DFT-r2SCAN run on InGaZnO4 with an amorphous structure, 19 O atoms (those within 4 Å of the defect) at an O vacancy holding one H (charge -1; as H on metal; the missing O was bonded to 2 In, 1 Ga and 1 Zn; nearest metals In at 1.6 Å, In at 2.0 Å, Zn at 2.2 Å, Ga at 3.3 Å and Ga at 3.4 Å) (remark: not checked against measurements; a learned potential made the glass; metals trap two of the electrons, and in HSE06 such forms are almost never as stable as charge +1; without the cell's charged background, about 0.2 eV higher per unit of positive charge) finished: average initial-state O 1s core-level binding energy shift relative to the same atoms in the defect-free structure = 0.01 eV